First-principles data

| Crystal | System | Functional | Remark | Ionization potential [eV] |
|---|---|---|---|---|
| ZnCl2 | sheet | HSE | - | 8.76 |
| WTe2 (tungsten(IV) telluride) | 2D form | r²SCAN | - | 4.87 |
| In4Te2SeS | 2D form, uniaxial strain εxx = +0.75%, x ∥ shortest lattice vector | GGA-PBE | doubtful | 5.32 |
| PbO | sheet | HSE | - | 5.14 |
| SnSSe | 2D form | HSE06@PBE | - | 6.68 |
| ordered Mg0.5Zn0.5Br2 | 2D form, lattice fixed to that of MgCdBr4 | r²SCAN | - | 7.69 |
| calcium cadmium chloride (CaCdCl4) | 2D form, uniaxially strained in-plane by +1.5%, normal to a shortest lattice vector | RPBE | - | 8.00 |
| ZrSnS4 | sheet | LDA | - | 6.72 |
| PbMnCl2I2 | 2D form | r²SCAN | - | 6.30 |
| ordered MoS1.5Se0.5 | 2D form, in-plane strain: +0.5%, biaxial | GGA-PBE | doubtful | 5.97 |
| lead zinc selenide (PbZnSe2) | 2D form, in-plane strain: +1.5%, biaxial | LDA | doubtful | 6.26 |
| PtPdSe2S2 | sheet, +0.5% uniaxial strain along a shortest lattice vector | HSE06@PBE | doubtful | 6.39 |
| WMoSe4 | sheet | GGA-PBE | - | 5.16 |
| MoCl3 (molybdenum(III) chloride) | 2D form, in-plane strain: +3.6%, biaxial | rSCAN | - | 5.76 |
| SnO (tin(II) oxide) | 2D form, in-plane strain: +3%, biaxial | GGA-PBEsol | - | 5.23 |
| GaTe | sheet, on the lattice of GaSe | HSE | - | 4.71 |
| BiSbTe3 | 2D form | LDA | - | 4.54 |
| Zr3SSe3Te2 | 2D form | r²SCAN+rVV10 | - | 5.25 |
| CdAs2SnS6 | 2D form, lattice fixed to that of CdP2SnS6 | HSE | - | 5.99 |
| BiSb5Te9 | 2D form | GGA-PBE | - | 5.07 |
| Ga2SbAsSe3Te3 | 2D form | GGA-PBEsol | doubtful | 5.33 |
| Bi2S3 (bismuth sulphide) | 2D form | GGA-PBE | - | 6.46 |
| ordered GeS0.5Se0.5 | 2D form, in-plane strain: +1.2%, biaxial | revTPSS | - | 4.93 |
| silver indium iodide (AgInI2) | 2D form, uniaxial strain εxx = +0.8%, x ∥ shortest lattice vector | GGA-PBE | - | 5.61 |